DFT results

## tetragonal CaPb2I6 (space group I-4m2, No. 119), (001) surface plane
rev-vdW-DF2 results
surface energy: 0.05 J/m2

## trigonal Zr2Nb2Tl2C3 (space group P-3m1, No. 164)
r2SCAN+rVV10 results
net moment: 0.00 μB/atom